Formula	Case	Method	Remark	Result
amorphous In-Ga oxide (In:Ga = 1:2)	Ga atom (neighbours O at 1.85, 1.93, 1.97 and 1.98 Å; nearest metal Ga at 2.68 Å; 2.09 Å from the defect) at an O vacancy holding one H (charge 0; as H on metal; the missing O was bonded to 4 Ga; nearest metals Ga at 1.7 Å, Ga at 2.0 Å, Ga at 2.1 Å, Ga at 2.1 Å and Ga at 3.3 Å)	r2SCAN meta-GGA	not checked against measurements; a learned potential made the glass; this method's Ga and In couplings were 30 to 70% too small in two measured radicals; the isotropic part lacks core polarization; this form is never the stable one in HSE06	Fermi contact term of the ⁶⁹Ga nucleus 779 MHz; ⁶⁹Ga principal hyperfine coupling (smallest in magnitude) 734 MHz; principal ⁶⁹Ga HFCC (middle in magnitude) 738 MHz; ⁶⁹Ga hyperfine principal value (largest in magnitude) 865 MHz
amorphous InGaZnO_x (In/Ga/Zn molar ratio 2/1/2)	O atom (bonded to 1 In and 2 Zn; 1.67 Å from the defect) at interstitial H (charge +1; as a hydroxyl; nearest metals Zn at 2.5 Å, Ga at 2.5 Å, Zn at 2.5 Å, In at 2.7 Å and In at 2.7 Å)	LAK on r2SCAN geometries	such values missed their lab check; a learned potential made the glass; includes a lasting rearrangement of the glass	¹⁷O NMR quadrupolar coupling parameter C_Q -2.38 MHz